Simulation summary

compound, case, method, remark, result
hydrogenated amorphous silicon (a-Si:H) containing 10% hydrogen (H₁₂Si₁₀₈ supercell), "reaction Si-H + HF → Si-F + H2 of one molecule with one Si-H bond, at one 1.49 Å bond picked for a low transition state, with the attacked Si bonded to H at 1.49, H at 1.49, Si at 2.30 and Si at 2.30 Å, and the leaving H to Si at 1.49 Å, the 2nd of 2 such", rev-vdW-DF2 on r2SCAN+rVV10 geometries, "barely checked against measurements; a learned potential made the glass; other bonds change too; probably about 0.2 eV too low, to judge by coupled cluster on molecules; the highest of 2 saddles", energy barrier relative to the most stable pre-reaction complex at the bond 1.41 eV
unsupported 8-cation-layer (011) slab cleaved from ferroelectric o-HfO₂ (Pca21), "slab at +1.5% equibiaxial strain, polar axis along [001], coverage of 1 OH⁻ (positive face) and 1 H⁺ (negative face) per 38 Å²", r2SCAN+rVV10, not checked against measurements, "average net cation charge from Bader analysis in cation layer 7, counted from the face with positive bound charge 2.68 e; average net cation charge from Bader analysis in cation layer 8, counted from the face with positive bound charge 2.61 e"
"threefold-coordinated Si atom with one dangling bond and three C neighbours, near the interface between SiO₂ and the polar (0001) and (000-1) faces of 4H-SiC (model no. 3)", "in the 4H-SiC, 0.7 Å away from interface 1 with SiO₂, Si face (0001)", HISS, one site in one model; shallow levels aren't counted, thermodynamically stable charge state with E_F at the 4H-SiC valence band maximum 1 e; stable charge state at the CBM of 4H-SiC -1 e
amorphous InGaZnO4 of low density (5.24 g/cm³), "O atom (bonded to 1 In, 2 Ga and 1 Zn; 3.98 Å from the defect) at an O vacancy (charge 0; the missing O was bonded to 2 In and 2 Zn; nearest metals In at 1.8 Å, In at 2.2 Å, Zn at 2.5 Å and Zn at 2.6 Å)", r²SCAN, not checked against measurements; a learned potential made the glass; with the core hole its sign may differ, "initial-state O 1s core-level binding energy shift relative to the O average in the defect-free film 0.44 eV; O 1s binding energy shift in the initial-state approximation, relative to the same atom without the defect -0.32 eV"